Computed values

crystal; case; method; remark; result
gaseous CuCl2; name: copper dichloride; PBE0-D3(BJ)//ωB97X-D3(BJ); -; first vertical ionization energy 11.01 eV
gaseous GeH2(OH)2; name: dihydroxygermane; r²SCAN-D4//ωB97X-D3(BJ); not checked against measurements; "first vertical ionization energy 10.75 eV; adiabatic IP 10.23 eV"
gaseous MoCpF; name: (cyclopentadienyl)fluoromolybdenum; CCSD(T)//ωB97X-D3(BJ); not checked against measurements; "first vertical ionization energy 6.83 eV; adiabatic IP 6.69 eV; vertical electron affinity EA_v 0.63 eV; adiabatic electron affinity EA_ad 0.70 eV; VDE of the anion 0.70 eV"
gaseous NiHI; name: hydridoiodonickel; PBE0-D3(BJ)//ωB97X-D3(BJ); not checked against measurements; "first vertical ionization energy 9.42 eV; IE_ad (rearranged cation structure) 8.08 eV; adiabatic electron affinity EA_ad 2.58 eV"